{"formula": "amorphous SiO2 surface carrying 4.1 × 10¹⁴ OH/cm²", "case": "band of the Si-H stretch of SiH3 bonded to O (the lower in wavenumber of 2 such; one mode per cell) at the reacting site before the step O-H* + O-SiH3* → (O)2SiH2* + H2 (earlier: SiH3(NiPr2) binds at O-H and loses NiPr2 as HNiPr2), 1.5 nm² cell", "xc": "r2SCAN+rVV10", "remark": "one small patch, and a learned potential made the glass", "mean internuclear distance r of the bonds taking part in the stretch [Å]": 1.484, "axial component of the bond's Cartesian interatomic force constant [eV/Å²]": 16.4}
{"formula": "bare Si(001) slab with the (2×1) reconstruction", "case": "band of the Si-H stretch of SiH2 bonded to Cl and Si (2 modes per cell) at the reacting site after the step SiH3Cl(g) → SiH2Cl* + H* (at the two atoms of one dimer (bare Si and bare Si)), 2.4 nm² cell", "xc": "r2SCAN+rVV10", "remark": "the product may have lower forms", "mean internuclear distance r of the bonds taking part in the stretch [Å]": 1.483, "axial component of the bond's Cartesian interatomic force constant [eV/Å²]": 16.8}